SnSiC2 [P-4m2]
functional: PBEsol
a: 3.304 Å
c-axis lattice parameter: 4.719 Å

Sn4GeC3 [P-43m], Ga substituting for Sn, 6.25% Ga
functional: PBE
a: 5.354 Å
average distance from the dopant site to its 4 nearest neighbors: 2.203 Å
change in cell volume per atom: -1.525 %

InNbP2Br2, 2D sheet
functional: PBE
a: 3.723 Å
length of lattice vector b: 6.894 Å
average nearest-neighbor distance: 2.545 Å
thickness between the outermost atoms: 3.164 Å
average distance from Nb to its 3 nearest neighbors: 2.402 Å

Cr2AlB2 [Cmmm], Cd substituting for Al (Cd(Al)), on 1 of 5 sublattice sites
functional: PBEsol
a: 2.914 Å
length of lattice vector b: 11.16 Å
c-axis lattice parameter: 2.920 Å
average distance from the dopant site to its 2 nearest neighbors: 2.358 Å
change in cell volume per atom: 2.693 %

HfZrTi2O8 [I-4m2]
functional: PBE
a: 6.829 Å
c-axis lattice parameter: 6.417 Å

tantalum(V) oxide [Pbam], Zr substituting for Ta (Zr(Ta)), on 1 of 8 sublattice sites
functional: PBEsol
a: 5.884 Å
length of lattice vector b: 11.97 Å
c-axis lattice parameter: 3.648 Å
average distance from the dopant site to its 5 nearest neighbors: 2.020 Å
change in cell volume per atom: 5.600 %

In4PAs3 [I-42m]
functional: PBE
a: 6.131 Å
c-axis lattice parameter: 12.26 Å

Li2SnN2 [P-3m1]
functional: PBE
a: 3.291 Å
c-axis lattice parameter: 5.492 Å
crystal density: 5.178 g/cm³
average nearest-neighbor distance: 2.113 Å
minimum distance between any two atoms: 2.072 Å

α-trisilicon tetranitride [P31c], C substituting for N (C(N)) (site 2 of 4), on 1 of 16 sublattice sites
functional: LDA
a: 7.814 Å
c-axis lattice parameter: 5.533 Å
average distance from the dopant site to its 3 nearest neighbors: 1.802 Å
change in cell volume per atom: 1.146 %

In4TeSe2S [P3m1], As substituting for Se (As(Se)) (site 2 of 2), 25% As-doped
functional: PBE+D3(BJ)
a: 4.064 Å
c-axis lattice parameter: 16.58 Å
average distance from the dopant site to its 3 nearest neighbors: 2.621 Å
change in cell volume per atom: -0.611 %

Co2Ag [P-3m1], Au substituting for Co (Au(Co)), 25% Au-doped
functional: PBE
a: 2.749 Å
c-axis lattice parameter: 6.704 Å
average distance from the dopant site to its 12 nearest neighbors: 2.811 Å
change in cell volume per atom: 9.630 %

wurtzite magnesium monosulfide [P63mc]
functional: PBE
a: 4.050 Å
c-axis lattice parameter: 6.486 Å
crystal density: 2.031 g/cm³
average nearest-neighbor distance: 2.463 Å
average distance from Mg to its 4 nearest neighbors: 2.465 Å
measured: MgS (cubic, Fm-3m): density = 2.68 g/cm³ (298 K)

SbVSe4 [P-6m2], W substituting for V, 1 in 4
functional: PBE+D3(BJ)
a: 3.456 Å
c-axis lattice parameter: 12.87 Å
average distance from the dopant site to its 6 nearest neighbors: 2.551 Å
change in cell volume per atom: -0.244 %

SnGe [P3m1]
functional: r2SCAN
a: 4.319 Å
c-axis lattice parameter: 14.31 Å

AlN [Fm-3m], Ga substituting for Al, 1 in 16
functional: PBEsol
a: 4.057 Å
average distance from the dopant site to its 6 nearest neighbors: 2.062 Å
change in cell volume per atom: 0.918 %

Ba2SrHfTi2O9 [P3m1]
functional: PBE
a: 5.734 Å
c-axis lattice parameter: 7.038 Å